Calculated properties

Q: What does VASP (LDA) give for 20 nm of Si with 7×10²⁰ cm⁻³ P on 1×10¹⁸ cm⁻³ In, after 0.06 s at 1250 °C?
A: The sheet resistance is 125 Ω/sq and the active dopant at the surface is 42.7 10¹⁹ cm⁻³.

Q: What does VASP (LDA) give for a heavily arsenic-doped surface layer (5×10²⁰ cm⁻³, initially 20 nm deep) in silicon with 1×10¹⁸ cm⁻³ background boron after 0.003 s of diffusion at 1250 °C?
A: The sheet resistance is 291 Ω/sq and the active dopant at the surface is 22.5 10¹⁹ cm⁻³.